crystal, symmetry, system, theory, site-averaged V 2p3/2 BE (initial-state approximation) [eV], span of 2p3/2 core-level energies over all vanadium sites without final-state effects [eV]
Al3VO6, "R3, #146", element: V, "r2SCAN, initial state alone", 512.17, 0.00